First-principles data

With DFT-r2SCAN, we obtain for tetragonal SrAu5Zn (I-4m2) a calculated band gap of 0.00 eV.
With HSE06+BSE, we obtain for tetragonal ScTaO4 (I41/amd) a binding energy of the lowest direct exciton of 0.499 eV and a refractive index at 589 nm with excitons of 2.167.
With DFT-PBEsol, we obtain for rhombohedral Mg3BeSe2Te2 (R3m) a hole mass (harmonic mean over directions) of 0.470 m_e, a shear modulus (Hill average) of 17.28 GPa, a Young's modulus (Hill average) of 46.08 GPa, an elastic constant C11 of 72.07 GPa and an elastic constant C12 of 32.19 GPa.
With r2SCAN+D3(BJ), we obtain for α-KrF2 (I4/mmm) (at 2 GPa) a lowest optical phonon at the zone centre (negative if imaginary) of 168.0 cm⁻¹.
With PET-MAD-S 1.6 (machine-learned potential), we obtain for SnGe7C4 (P3m1) (+1% uniaxial strain along [11-20]) (remark: without LO-TO splitting) a highest zone-center phonon frequency of 703 cm⁻¹.
With DFT-PBEsol, we obtain for orthorhombic Hf2N2S (Immm) an elastic Debye temperature of 375.0 K.
Calculations on tetragonal Li2PtH4 (I4/mmm) with DFT-r2SCAN yield a calculated band gap of 2.22 eV.
With vdW-DF2, we obtain for orthorhombic GeN (Pnnm) a volume of 16.0 Å³ per atom.
Calculations on tetragonal Hg5S3Te2 (I-4m2) with DFT (LDA) yield a volume of 28.2 Å³ per atom.
With DFT-r2SCAN, we obtain for SnC (P42/mnm) (+1% uniaxial strain along [001]) (remark: without LO-TO splitting) a highest zone-center phonon frequency of 688 cm⁻¹.
Calculations on rhombohedral Sn6Si3Ge (R3m) (at 3 GPa) with DFT-HSE06 yield a calculated band gap of 0.27 eV.
With WC, we obtain for trigonal Ga2PAs (P3m1) (+1.12% shear strain between [11-20] and [1-100]) a calculated smallest direct gap of 0.710 eV. In experiments on GaP0.5As0.5 (alloy, F-43m), the smallest direct gap is 2.04 eV (polycrystal, 1e+17 carriers per cm³, 300 K, electroreflectance).
With DFT-r2SCAN, we obtain for RuNiCuAl2 (I4mm) a density of states within about 0.2 eV of the Fermi level of 0.419 states/eV per atom, a Drude plasma energy (mean over directions) of 5.132 eV, a Drude plasma energy (in the basal plane) of 5.255 eV, a Drude plasma energy (along c) of 4.875 eV, a resistivity times mean free path, ρλ (mean over directions) of 10.74 10⁻¹⁶ Ω m² and a resistivity times mean free path, ρλ (in the basal plane) of 9.549 10⁻¹⁶ Ω m².
Calculations on tetragonal CoPt3 (I4/mmm) with PET-OMat-S (machine-learned potential) yield a formation energy of -0.05 eV per atom.
Calculations on AlB2PAs2 (Imm2) (+2.4% uniaxial strain along [010]) with HSEsol yield a calculated band gap of 1.26 eV.
Calculations on tetragonal BaGa4Si3 (P4/mmm) with PET-OMat-S (machine-learned potential) yield a lowest optical phonon at the zone centre (negative if imaginary) of 72.04 cm⁻¹.
With HSE06+D3(BJ), we obtain for monoclinic NbS2Cl2 (C2/m) a formation energy of -1.25 eV per atom.
With DFT-PBEsol, we obtain for HgCd3Te4 (Amm2) (remark: without LO-TO splitting) a highest zone-center phonon frequency of 147 cm⁻¹.
Calculations on rhombohedral Sc2YAl2N5 (R3m) with DFT-r2SCAN (remark: without LO-TO splitting) yield a highest zone-center phonon frequency of 720 cm⁻¹.
Calculations on Sr2IrH5 (I4mm) with PET-OMAD-S (machine-learned potential) yield a volume of 13.4 Å³ per atom.
Calculations on Y6Pd2LiAg3 (I4mm) with DFT-PBEsol yield a volume of 22.3 Å³ per atom.
Calculations on trigonal Ni3Ga2Zn (P-3m1) with DFT-PBEsol yield a volume of 11.7 Å³ per atom.
With DFT-r2SCAN, we obtain for WRu2Ni (P4/mmm) a volume of 13.3 Å³ per atom.
Calculations on rutile SnO2 (P42/mnm) (+1.5% biaxial strain in the (100) plane) with DFT-HSE06 yield a calculated smallest direct gap of 2.744 eV, an energy relative to the unstrained cell of 5.036 meV/atom and a mean in-plane stress, positive in tension of 4.449 GPa. Experiment gives unstrained SnO2 (P42/mnm) a band gap of 3.6 eV (bulk).
Calculations on TaW2Mo (Immm) (at 4 GPa) with DFT (LDA) yield a density of states within about 0.2 eV of the Fermi level of 0.391 states/eV per atom and a mean Fermi velocity of 8.159 10⁵ m/s.
With mBJ, we obtain for Cu2B2S3Se (C2) a mean electron effective mass of 0.46 electron masses.
Calculations on CdZn4S3Te2 (R3m) (at 4 GPa) with HSE12s yield a lowest optical phonon at the zone centre (negative if imaginary) of 26.13 cm⁻¹.
With DFT (LDA), we obtain for tetragonal TaRh (P4/mmm) (on the lattice of VRh) a calculated band gap of 0.00 eV. As measured, unstrained TaRh (phase not stated) has a band gap of 0 eV (a metal, no gap).
With DFT-r2SCAN, we obtain for Cu2InGaSe2Te2 (C2) (+3% biaxial strain in the (001) plane, other dimensions held) (remark: without LO-TO splitting) a highest zone-center phonon frequency of 195 cm⁻¹.
Calculations on tetragonal Sn2CuIn (P4/mmm) with DFT (LDA) yield a density of states within about 0.2 eV of the Fermi level of 0.433 states/eV per atom and a mean Fermi velocity of 10.46 10⁵ m/s.
Calculations on monoclinic WTa2S2Se4 (Cm) with HSE06+D3(BJ) yield a volume of 19.2 Å³ per atom.
Calculations on monoclinic CsRbLiSb (P21/m) with DFT-r2SCAN yield a calculated smallest direct gap of 1.421 eV.